We ran r2SCAN+D3(BJ)-ATM on neutral hydrogen at an interstitial site in Be2La2O5 [C2/c, No. 15] (36-atom supercell) and found that its net spin moment of the cell is 1 μB and its largest spin moment on one atom is 0.162 μB. When CsIF (110) [I4/mmm, No. 139] (6.2 Å slab) is calculated with PBEsol+D3, the ionization energy is 4.99 eV. When Y3ScAg2 (110) [P4/mmm, No. 123] (5.0 Å slab) is calculated with mBEEF, the calculated band gap is 0.00 eV. We ran HSE06 on β-Nb2C (11-20) (8.1 Å slab) and found that its work function is 3.21 eV. When CrAu12Ag3 [P4/mmm] is calculated with GGA-PBEsol, the density of states within about 0.4 eV of the Fermi level is 0.366 states/eV per atom, the spin polarisation near the Fermi level is 10.65 % and the largest spin moment on one atom is 3.683 μB. When a neutral barium monovacancy in BaCaMgAu2 [I-4m2, No. 119] (25-atom supercell) is calculated with HSE06, the density of states within about 0.4 eV of the Fermi level is 0.497 states/eV per atom. We ran GGA-PBEsol on LaPbSbO6 [P312, No. 149] and found that its shear modulus (Hill average) is 48.26 GPa, its Young's modulus (Hill average) is 128.3 GPa, its elastic constant C11 is 220.9 GPa, its elastic constant C12 is 122.2 GPa and its elastic constant C13 is 88.61 GPa. We ran vdW-DF2 on Ba4Sr2Ca3 (010) [C2/m, No. 12] (9.3 Å slab) (remark: doubtful: it includes the strain energy of another functional's geometry) and found that its surface energy is 0.54 J/m2. We ran LDA on Ta12FeOsRu2 [Cm, No. 8] and found that its calculated band gap is 0.00 eV. When neutral fluorine at an interstitial site in Cs2MgCdP2 [P-4m2, No. 115] (24-atom supercell) is calculated with SCAN+rVV10, the calculated widest gap near the Fermi level is 1.380 eV and the calculated gap between filled and empty levels is 0.000 eV. Experiment gives Co2MnGa (Fm-3m) a saturation moment per atom of 1.01 μB (cubic Heusler). We ran r²SCAN on Heusler Co2MnGa and found that its net moment is 1.07 μB/atom. When a neutral cesium monovacancy in CsGaBr4 [Pnma, No. 62] (24-atom supercell) is calculated with GGA-PBEsol (remark: doubtful), the net spin moment of the cell is 0.311 μB and the largest spin moment on one atom is 0.107 μB.